1. amorphous InGaZnO4, Ga atom (bonded to 4 O; 2.78 Å from the defect) at interstitial H (charge -1; as H on metal; nearest metals In at 1.9 Å, In at 1.9 Å, Ga at 2.8 Å, Ga at 2.8 Å and Zn at 3.2 Å): HSE06 on r2SCAN geometries (remark: such values missed their lab check; a learned potential made the glass; usually not the lowest form at this charge; includes a lasting rearrangement of the glass) quadrupole coupling C_Q of ⁷¹Ga -11.4 MHz
2. α-cristobalite SiO<sub>2</sub> cut along the (101) plane and hydroxylated to 4.9 Q³ Si–OH groups per nm², etch step (*CH2)SiF2(CH3) + HCl(g) → *CH3 + SiClF2(CH3)(g) (HCl breaking the last Si-C back bond), in-plane cell area of 1.63 nm²: HSE06-D3(BJ)//r2SCAN+rVV10 calculated gap of the thin slab with its surface states (before the step) 7.41 eV, highest occupied level of the slab (before the step, relative to vacuum) -8.80 eV, lowest unoccupied level of the slab (before the step, relative to vacuum) -1.39 eV, calculated gap of the thin slab with its surface states (at the transition state) 6.66 eV, calculated gap of the thin slab with its surface states (after the step, with any gaseous product gone) 7.57 eV, highest occupied level of the slab (after the step, with any gaseous product gone, relative to vacuum) -8.83 eV
3. the reaction Ru(cymene)(chd)(g) + 5 H2(g) → Ru(s) + 8 C2H4(g), chd: 1,3-cyclohexadiene, cymene: p-cymene: optB88-vdW//rev-vdW-DF2 (remark: this method missed its lab check, putting depositions too far uphill) electronic reaction energy 2.69 eV, reaction free energy with each gas at 1 bar (200 °C) 0.43 eV, reaction free energy with each gas at 1 bar (300 °C) -0.12 eV, reaction free energy with each gas at 1 bar (400 °C) -0.64 eV